DFT results

non-crystalline Sb-S-As-Se (30 at.% S, 29 at.% As and 10 at.% Se, balance Sb) by r2SCAN with HSE06's shift (remark: a learned potential made the glass) → refractive index (1550 nm) 3.427
non-crystalline As-Se-Ge (31 at.% Se and 23 at.% Ge, balance As) by r2SCAN with HSE06's shift (remark: a learned potential made the glass) → refractive index (1550 nm) 3.682
non-crystalline Te-Ge-In (16 at.% Ge and 13 at.% In, balance Te) by r2SCAN with HSE06's shift (remark: a learned potential made the glass) → refractive index (1550 nm) 4.452
non-crystalline Se-Sb-S (40 at.% Sb and 13 at.% S, balance Se) by r2SCAN with HSE06's shift (remark: a learned potential made the glass) → refractive index (1550 nm) 3.222
non-crystalline Ge-Te-As (37 at.% Te and 24 at.% As, balance Ge) by r2SCAN with HSE06's shift (remark: a learned potential made the glass) → refractive index (1550 nm) 4.655
amorphous Ge39As22Te39 by r2SCAN with HSE06's shift (remark: a learned potential made the glass) → refractive index (1550 nm) 4.691
amorphous As37S63 by r2SCAN with HSE06's shift (remark: a learned potential made the glass) → refractive index (1550 nm) 2.422
non-crystalline Ge-Se-S-Sb (28 at.% Se, 19 at.% S and 8 at.% Sb, balance Ge) by r2SCAN with HSE06's shift (remark: a learned potential made the glass) → refractive index (1550 nm) 3.666
non-crystalline S-Se-Ge (33 at.% Se and 27 at.% Ge, balance S) by r2SCAN with HSE06's shift (remark: a learned potential made the glass) → refractive index (1550 nm) 2.211
non-crystalline Te-Se-Sb-Ge (24 at.% Se, 15 at.% Sb and 13 at.% Ge, balance Te) by r2SCAN with HSE06's shift (remark: a learned potential made the glass) → refractive index (1550 nm) 3.880
non-crystalline Se-Ge-Sb-Te (27 at.% Ge, 22 at.% Sb and 9 at.% Te, balance Se) by r2SCAN with HSE06's shift (remark: a learned potential made the glass) → refractive index (1550 nm) 3.924
amorphous Ge32Te60Se8 by r2SCAN with HSE06's shift (remark: a learned potential made the glass) → refractive index (1550 nm) 4.187
non-crystalline As-S-Se-Si (27 at.% S, 27 at.% Se and 16 at.% Si, balance As) by r2SCAN with HSE06's shift (remark: a learned potential made the glass) → refractive index (1550 nm) 2.377
non-crystalline Te-S-As (34 at.% S and 8 at.% As, balance Te) by r2SCAN with HSE06's shift (remark: a learned potential made the glass) → refractive index (1550 nm) 4.139
non-crystalline Te-Ge-Si (29 at.% Ge and 19 at.% Si, balance Te) by r2SCAN with HSE06's shift (remark: a learned potential made the glass) → refractive index (1550 nm) 4.036
non-crystalline Ge-Se-As-Si (30 at.% Se, 28 at.% As and 12 at.% Si, balance Ge) by r2SCAN with HSE06's shift (remark: a learned potential made the glass) → refractive index (1550 nm) 3.628
non-crystalline Te-Ge-Se-S (25 at.% Ge, 21 at.% Se and 14 at.% S, balance Te) by r2SCAN with HSE06's shift (remark: a learned potential made the glass) → refractive index (1550 nm) 3.425
amorphous Sb60Ge5Te35 by r2SCAN with HSE06's shift (remark: a learned potential made the glass) → refractive index (1550 nm) 5.895
non-crystalline Te-Ge-Se (32 at.% Ge and 28 at.% Se, balance Te) by r2SCAN with HSE06's shift (remark: a learned potential made the glass) → refractive index (1550 nm) 3.565
non-crystalline Se-As (42 at.% As, balance Se) by r2SCAN with HSE06's shift (remark: a learned potential made the glass) → refractive index (1550 nm) 2.842
non-crystalline Ge-Te-Sb (32 at.% Te and 25 at.% Sb, balance Ge) by r2SCAN with HSE06's shift (remark: a learned potential made the glass) → refractive index (1550 nm) 5.333
non-crystalline Se-As-Ge (43 at.% As and 12 at.% Ge, balance Se) by r2SCAN with HSE06's shift (remark: a learned potential made the glass) → refractive index (1550 nm) 2.932
non-crystalline Se-Sb-Ge (33 at.% Sb and 29 at.% Ge, balance Se) by r2SCAN with HSE06's shift (remark: a learned potential made the glass) → refractive index (1550 nm) 4.554
amorphous In6Se94 by r2SCAN with HSE06's shift (remark: a learned potential made the glass) → refractive index (1550 nm) 2.732